First-principles data

With HSE06 on r²SCAN+rVV10 geometries, we obtain for an unsupported 6-cation-layer ZrO₂ (001) slab cleaved from the tetragonal P42/nmc phase (indexed using lattice parameters 3.6, 3.6 and 5.2 Å, applied biaxial strain of -1.5%, nothing adsorbed) (remark: not checked against measurements; the k-mesh can miss a band edge) an ionization energy averaged over both surfaces of 8.54 eV, an electron affinity referenced to the mean vacuum level of the two surfaces of 3.36 eV and a calculated band gap E_g (counting any surface states) of 5.18 eV.
Calculations on a free-standing (011) film of 8 cation layers cut from polar orthorhombic (Pca21) Hf0.5Zr0.5O2 (polar axis c, Hf and Zr in alternate planes, with 2 H2O taken up on each face per 37 Å² cell) with one-shot HSE06 on r²SCAN+rVV10 orbitals and geometries (remark: this method missed its lab check; it may have no barrier to the lower form; sensitive to the arrangement of H; only metastable; the k-mesh can miss a band edge) yield a bulk-based ionization potential (IP) of the positive polar face of 5.55 eV and a bulk-referenced IP on the negative side of the polarization of 7.70 eV.